DD-PBE0 on HSE06 geometries gives a complex of antisite Si on the Hf sublattice and interstitial H in zircon-type hafnium silicate (charge +2, spin 1/2, about C1 symmetry, nucleus: O with 1 Si at 1.58 Å, 1 H at 1.81 Å and 1 Hf at 2.10 Å, 2.55 Å from the atom with the most spin) an isotropic ¹⁷O hyperfine coupling a of -9.90 MHz, an axial ¹⁷O hyperfine coupling b (A∥ = a + 2b) of -11.1 MHz, a quadrupole coupling eQVzz/h of ¹⁷O of -3.09 MHz and a net spin on the atom (in its Voronoi cell) of 0.062 electrons.

RPBE//r2SCAN+rVV10 gives the reaction O-Co(iPr-amd)* + N2H4 → O-Co(NHNH2)* + HiPr-amd (co-reactant's ligand exchange; following O-H* + Co(iPr-amd)2 → O-Co(iPr-amd)* + HiPr-amd; the grafted Co is bonded to one O and one OH of the surface; iPr-amd = N,N'-diisopropylacetamidinato) on low-cristobalite SiO2(101) with 4.9 single silanol groups per square nanometre (A = 1.63 nm² per surface cell) (remark: r2SCAN+rVV10 missed its lab check on barriers; the reference surface isn't in its lowest form; the reference surface relaxed to a lower form) an activation barrier (from the adsorbed state) of 0.25 eV, a transition-state energy (relative to the separated reactants) of -0.27 eV, a reverse barrier (from the adsorbed products) of 0.21 eV and an overall barrier (largest rise from any state to a later one, desorption included) of 0.26 eV.